DFT results

We ran TASK on an O vacancy with added 2 H near the interface of amorphous HfO2 on amorphous InGaZn4O7 (6.7 Å into the amorphous InGaZn4O7 from interface 1) (remark: one site in one model; the glass itself may hold the carrier; the passivant doesn't stay bonded at the defect; includes a wider rearrangement of the stack; the same calculation in HSE06 missed its lab check) and found that its defect level (+4/+2) above EV of a-InGaZn4O7 is 1.77 eV.
When an O vacancy near the interface of amorphous Al2O3 on amorphous InGaZn4O7 (5.0 Å into the amorphous InGaZn4O7 from interface 2, at a site bonded to 1 Ga + 3 In + 1 Zn) is calculated with r2SCAN (remark: one site in one model; one charge is only metastable; the glass itself may hold the carrier; not converged with the cell's size; a lower structure may be missing; the same calculation in HSE06 missed its lab check), the defect level (+2/+1) above EV of a-InGaZn4O7 is 1.46 eV and the defect level (+2/0) above EV of a-InGaZn4O7 is 1.43 eV.